## bare Co(0001), surface Co atom (bonded to 9 Co, and to O of the adsorbate; 0.1 Å above the adsorbate-free surface's top heavy atom; one of 6 alike) beside reacted O2 (split into 2 × O (on Co)), coverage 1.19 per nm²
PBEsol ΔSCF on r2SCAN+rVV10 geometries results
remark: its calibration, in a metal, may not carry over; other products may be lower; about the mean of a spin-split line
Co 2p3/2 core-level binding energy (CLBE, Fermi-level reference, aligned to one measured peak): 778.37 eV

## clean Si-Co-Si trilayer-terminated CoSi$_{2}$(111), surface Co atom (bonded to 6 Si, and to S of the adsorbate; level with the adsorbate-free surface's top heavy atom) beside reacted SF6 (split into F3S (on Co) and 3 × F (on Si)), θ = 0.91 nm⁻²
r2SCAN ΔSCF on r2SCAN+rVV10 geometries results
remark: its lab check passed, but had no case like this; its calibration, in a metal, may not carry over; other products may be lower
Co 2p3/2 core-level binding energy (CLBE, Fermi-level reference, aligned to one measured peak): 779.41 eV